{"formula": "amorphous InGaZnO4 of low density (5.53 g/cm³)", "case": "Ga atom (bonded to 4 O; 3.96 Å from the defect) at an O vacancy holding one H (charge -1; as H on metal; the missing O was bonded to 3 In and 1 Zn; nearest metals In at 1.7 Å, Zn at 2.0 Å, In at 2.5 Å, In at 2.7 Å and In at 2.8 Å)", "xc": "HSE06 on r2SCAN geometries", "remark": "such values missed their lab check; a learned potential made the glass; it may ionize in a larger cell; metals trap two of the electrons, and in HSE06 such forms are almost never as stable as charge +1; the sign means little, as η is near 1", "quadrupole coupling C_Q of ⁷¹Ga [MHz]": 19.2}
{"formula": "amorphous Ga2O3", "case": "Ga atom (bonded to 6 O; to 5 O without the defect; 3.87 Å from the defect) at an O vacancy holding one H (charge +1; as H on metal; the missing O was bonded to 3 Ga; nearest metals Ga at 1.7 Å, Ga at 2.0 Å, Ga at 2.0 Å, Ga at 2.9 Å and Ga at 3.1 Å)", "xc": "r²SCAN", "remark": "such values missed their lab check; a learned potential made the glass", "quadrupole coupling C_Q of ⁷¹Ga [MHz]": 26.6, "field-gradient asymmetry η": 0.60}